Computed values

gaseous Si(NMe2)2(OEt), name: bis(dimethylamido)(ethoxo)silicon | G0W0@ωB97X-D3(BJ)//ωB97X-D3(BJ) (remark: not checked against measurements) | binding energy of occupied level 13, counted from the highest, with levels of like energy grouped: 15.5 eV | binding energy of occupied level 14, counted from the highest, with levels of like energy grouped: 16.3 eV | binding energy of occupied level 15, counted from the highest, with levels of like energy grouped: 16.4 eV | binding energy of occupied level 16, counted from the highest, with levels of like energy grouped: 17.3 eV | binding energy of occupied level 17, counted from the highest, with levels of like energy grouped: 20.2 eV | binding energy of occupied level 18, counted from the highest, with levels of like energy grouped: 20.9 eV
clean (001)-oriented slab of monoclinic WO<sub>3</sub>, etch step *OH + *OH → *O + H2O(g) (H2O forming from OH and a neighbouring OH; once the site has reacted with 2 HF), periodic surface cell, 1.08 nm² in area | RPBE//r2SCAN+rVV10 (remark: not checked against measurements; a better way to the gas may need less; the initial surface may have a lower form) | E<sub>a</sub>,overall (largest rise from any state to a later one, incl. desorption): 1.45 eV